First-principles data

CsTlTeF<sub>6</sub> (P3); r2SCAN shifted to the HSE06 gap + SOC; direct optical absorption onset E<sub>onset</sub> at 1 μm⁻¹: 5.37 eV; theoretical offset of the absorption onset above the band gap: 0.17 eV; direct optical absorption onset E<sub>onset</sub> at 10 μm⁻¹: 5.63 eV; direct absorption coefficient at 589 nm: 0.00 per μm; photovoltaic efficiency limit of a 0.5 μm film from direct optical transitions: 0.0 %
Be<sub>2</sub>Cm<sub>2</sub>GeO<sub>7</sub> (P-42<sub>1</sub>m); r2SCAN shifted to the HSE06 gap; direct optical absorption onset E<sub>onset</sub> at 1 μm⁻¹: 5.70 eV; theoretical offset of the absorption onset above the band gap: 0.48 eV; direct optical absorption onset E<sub>onset</sub> at 10 μm⁻¹: 5.96 eV; direct absorption coefficient at 589 nm: 0.00 per μm; photovoltaic efficiency limit of a 0.5 μm film from direct optical transitions: 0.0 %
barium scandium uranium oxide (Ba<sub>3</sub>Sc<sub>2</sub>UO<sub>9</sub>) (P-3m1); r2SCAN shifted to the HSE06 gap; direct optical absorption onset E<sub>onset</sub> at 1 μm⁻¹: 4.43 eV; theoretical offset of the absorption onset above the band gap: 0.91 eV; direct optical absorption onset E<sub>onset</sub> at 10 μm⁻¹: 4.69 eV; direct absorption coefficient at 589 nm: 0.00 per μm; photovoltaic efficiency limit of a 0.5 μm film from direct optical transitions: 0.3 %
Bi5TiNbWO15 (C2); r2SCAN shifted to the HSE06 gap; direct optical absorption onset E<sub>onset</sub> at 1 μm⁻¹: 3.97 eV; theoretical offset of the absorption onset above the band gap: 0.86 eV; direct optical absorption onset E<sub>onset</sub> at 10 μm⁻¹: 4.58 eV; direct absorption coefficient at 589 nm: 0.00 per μm; photovoltaic efficiency limit of a 0.5 μm film from direct optical transitions: 0.3 %
BiSbO<sub>4</sub> (bismuth antimonate) (Cmcm); r2SCAN shifted to the HSE06 gap; direct optical absorption onset E<sub>onset</sub> at 1 μm⁻¹: 4.25 eV; theoretical offset of the absorption onset above the band gap: 0.91 eV; direct optical absorption onset E<sub>onset</sub> at 10 μm⁻¹: 4.66 eV; direct absorption coefficient at 589 nm: 0.00 per μm; photovoltaic efficiency limit of a 0.5 μm film from direct optical transitions: 0.0 %
CaBiTaO6 (P-31c); r2SCAN shifted to the HSE06 gap; direct optical absorption onset E<sub>onset</sub> at 1 μm⁻¹: 3.44 eV; theoretical offset of the absorption onset above the band gap: 0.27 eV; direct optical absorption onset E<sub>onset</sub> at 10 μm⁻¹: 3.85 eV; direct absorption coefficient at 589 nm: 0.00 per μm; photovoltaic efficiency limit of a 0.5 μm film from direct optical transitions: 1.5 %
NaCu<sub>2</sub>CmF<sub>8</sub> (I422); r2SCAN shifted to the HSE06 gap; direct optical absorption onset E<sub>onset</sub> at 1 μm⁻¹: 4.64 eV; theoretical offset of the absorption onset above the band gap: 0.06 eV; direct optical absorption onset E<sub>onset</sub> at 10 μm⁻¹: 4.73 eV; direct absorption coefficient at 589 nm: 0.00 per μm; photovoltaic efficiency limit of a 0.5 μm film from direct optical transitions: 0.0 %
rubidium neptunium tantalum oxide (RbNpTaO<sub>6</sub>) (Imma); r2SCAN shifted to the HSE06 gap; direct optical absorption onset E<sub>onset</sub> at 1 μm⁻¹: 3.94 eV; theoretical offset of the absorption onset above the band gap: 0.51 eV; direct optical absorption onset E<sub>onset</sub> at 10 μm⁻¹: 4.19 eV; direct absorption coefficient at 589 nm: 0.00 per μm; photovoltaic efficiency limit of a 0.5 μm film from direct optical transitions: 0.2 %
Sb<sub>2</sub>(SO<sub>4</sub>)<sub>3</sub> (antimony sulfate) (R-3c); r2SCAN shifted to the HSE06 gap; direct optical absorption onset E<sub>onset</sub> at 1 μm⁻¹: 5.14 eV; theoretical offset of the absorption onset above the band gap: 0.07 eV; direct optical absorption onset E<sub>onset</sub> at 10 μm⁻¹: 5.41 eV; direct absorption coefficient at 589 nm: 0.00 per μm; photovoltaic efficiency limit of a 0.5 μm film from direct optical transitions: 0.0 %
LaMoO4Br (Pc); r2SCAN shifted to the HSE06 gap; direct optical absorption onset E<sub>onset</sub> at 1 μm⁻¹: 3.74 eV; theoretical offset of the absorption onset above the band gap: 0.63 eV; direct optical absorption onset E<sub>onset</sub> at 10 μm⁻¹: 4.56 eV; direct absorption coefficient at 589 nm: 0.00 per μm; photovoltaic efficiency limit of a 0.5 μm film from direct optical transitions: 0.8 %
PbBeSi<sub>2</sub>O<sub>6</sub> (C2/c); r2SCAN shifted to the HSE06 gap; direct optical absorption onset E<sub>onset</sub> at 1 μm⁻¹: 4.89 eV; theoretical offset of the absorption onset above the band gap: 0.03 eV; direct optical absorption onset E<sub>onset</sub> at 10 μm⁻¹: 5.78 eV; direct absorption coefficient at 589 nm: 0.00 per μm; photovoltaic efficiency limit of a 0.5 μm film from direct optical transitions: 0.0 %
C24H20BCs (I-42m); r2SCAN+rVV10 shifted to the HSE06 gap; direct optical absorption onset E<sub>onset</sub> at 1 μm⁻¹: 4.82 eV; theoretical offset of the absorption onset above the band gap: 0.05 eV; direct optical absorption onset E<sub>onset</sub> at 10 μm⁻¹: 4.84 eV; direct absorption coefficient at 589 nm: 0.00 per μm; photovoltaic efficiency limit of a 0.5 μm film from direct optical transitions: 0.0 %